First-principles data

According to HSE06 hybrid DFT, Gd on the Si site in 3C-carborundum (charge -1) (remark: from a small supercell, whose images affect the defect strongly) has a direction-independent on-site spring constant k of gadolinium of 23.4 eV/Å².
At the r2SCAN meta-GGA level, Gd on the Ga site in wurtzite gallium mononitride (space group #186) (neutral) shows a minimum principal value of the onsite force-constant tensor Φii of the gadolinium atom of 19.0 eV/Å², an on-site IFC of Gd (intermediate axis) of 22.1 eV/Å² and an on-site force constant of Gd along the stiffest direction of 22.1 eV/Å².